{"compound": "HfGeTiSiO8", "space_group": "I-4m2", "system": "at 20 GPa", "method": "DFT (PBEsol)", "change in volume [%]": -8.278}
{"compound": "InAgO", "space_group": "Cmme", "method": "PBEsol+U", "density of states within about 0.4 eV of the Fermi level [states/eV per atom]": 0.128}
{"compound": "MnAl2Te4", "space_group": "Fmm2", "system": "-0.8% biaxial strain in the (001) plane", "method": "MACE-MPA-0 (machine-learned potential)", "volume [Å³ per atom]": 32.1}
{"compound": "Ba₂Mn₂Sb₂O", "space_group": "P6₃/mmc", "system": "+2% biaxial (0001) strain at constant perpendicular cell length", "method": "DFT (PBEsol)", "magnetic moment [μB per atom]": 1.38}